Ba$_{2}$AlTe$_{4}$ (P2$_{1}$/m) by r2SCAN+rVV10 => shear modulus 16 GPa, Young's modulus 40 GPa
ZnIn$_{2}$SnO$_{6}$ (R3) by DFT (r2SCAN) => bulk modulus 166 GPa
BaIn$_{6}$Sn (P4/mmm), (100) surface by RPBE (remark: relaxed again to a volume 9% larger than its try's) => adsorption energy of H by RPBE 0.31 eV
SrHf$_{4}$Se$_{8}$ (R$\bar{3}$m) by DFT (r2SCAN) => elongation of the equilibrium shape 1, flatness of the equilibrium shape 1.391, share of the equilibrium shape on its main form of face 38 %, mean surface energy of the equilibrium shape 0.43 J/m², formation energy of a 5 nm particle -1.553 eV per atom, sphericity of the equilibrium shape 0.90
BeZnSi$_{2}$P$_{4}$ (I$\bar{4}$), neutral zinc monovacancy (VZn), Zn-rich conditions by DFT (r2SCAN) => formation energy 3.72 eV
rock-salt HgPo by DFT (r2SCAN) => shear modulus 15 GPa, Young's modulus 41 GPa
high-temperature clinoenstatite (MgSiO3) (C2/c) by DFT (r2SCAN) => density 3.10 g/cm³, energy above competing phases 7 meV/atom, cohesive energy 6.04 eV/atom; vs expt.: MgSiO3 (phase not stated): density = 3.192 g/cm³ (298 K, monoclinic crystals)
4H hexagonal perovskite BaRhO$_{3}$, (11$\bar{2}$0) surface by DFT (r2SCAN) => surface energy 1.07 J/m²
Cs$_{2}$Sn$_{3}$I$_{8}$ (C2/m) by hybrid DFT (HSE06) => volume 52.7 Å³ per atom
CaAg$_{7}$(P$_{2}$O$_{7}$)$_{4}$ (C2) by DFT (r2SCAN) (remark: the magnetic order is undecided) => magnetic moment 0.02 μB per atom
GdCdIn$_{2}$ (Cmcm), (010) surface by DFT (r2SCAN) => surface energy 0.79 J/m²
Mo$_{2}$RuB$_{2}$ (P4/mbm) by DFT (r2SCAN) => density 9.44 g/cm³, energy above competing phases 92 meV/atom, cohesive energy 6.32 eV/atom, states at Fermi level 0.55 per eV per atom
TlLaP$_{2}$S$_{6}$ (P2$_{1}$/c) by hybrid DFT (HSE06) => volume 25.3 Å³ per atom
CdAlAsSe (R3m), (11-20) surface by r2SCAN+rVV10 => surface energy 0.66 J/m²
CsSc$_{3}$Te$_{4}$ (P6$_{3}$/mmc) by DFT (r2SCAN) => volume 30.5 Å³ per atom
HgCdSbCl (Pmma) by NEVPT2 => energy of Co²⁺'s ⁴T1(F) band 0.644 eV, energy of Co²⁺'s ⁴T1(P) band 2.23 eV